Computed values

MgSc3O (Cm) was studied in DFT (r2SCAN), where its magnetisation μ_0M equals 0.089 T and its P(E_F) equals 28 %.
Zr3Ni2PtZn3 (P-62m) was studied in DFT (r2SCAN), where its electron occupation of the 4d subshell per zirconium atom equals 3.3, its mean energy of the filled zirconium 4d states measured from the Fermi level equals -2.23 eV, its electron occupation of the 3d subshell per nickel atom equals 8.8, its mean energy of the filled nickel 3d states measured from the Fermi level equals -2.26 eV, its electron occupation of the 5d subshell per platinum atom equals 9.2 and its mean energy of the filled platinum 5d states measured from the Fermi level equals -3.72 eV.
Within r2SCAN+rVV10, C9H14ClNO6 (C2/c) is found to have an energy above the convex hull of 127 meV/atom, a cohesive energy E_c of 4.63 eV atom⁻¹ and a volumetric mass density of 1.61 g/cc.
Within DFT (r2SCAN), MnMg6N5 (P63/mcm) is found to have a ⟨q_Bader⟩(Mg) of 1.68 e, a ⟨q_Bader⟩(Mn) of 0.69 e and a ⟨q_Bader⟩(N) of -2.16 e.
TlAgBiBr5 (C2/c) was studied in r2SCAN+rVV10, where its centre of gravity of the occupied Bi 6s states with respect to the top of the valence band equals -9.76 eV, its electron occupation of the 6p subshell per bismuth atom equals 2.0, its electron occupation of the 4p subshell per bromine atom equals 5.4 and its centre of gravity of the occupied Br 4p states with respect to the top of the valence band equals -1.89 eV.
SnNa8Sb4 (Fd-3m) was studied in r2SCAN+rVV10, where its B_0 equals 22 GPa.
Within DFT (r2SCAN), Zn2V3TiC2 (P3m1) is found to have an electron occupation of the 3d subshell per titanium atom of 2.9, a mean energy of the filled titanium 3d states measured from the Fermi level of -2.28 eV, an electron occupation of the 3d subshell per vanadium atom of 3.9, a mean energy of the filled vanadium 3d states measured from the Fermi level of -2.30 eV, an electron occupation of the 3d subshell per zinc atom of 9.9 and a mean energy of the filled zinc 3d states measured from the Fermi level of -6.89 eV.
Within r2SCAN+rVV10, Ag2SrTe2 (Pnma) is found to have a m_h* (∥ b) of 0.21 mₑ, an a-axis hole mass m_h,a of 2.3 mₑ and a hole mass parallel to the c-axis of 4.7 mₑ.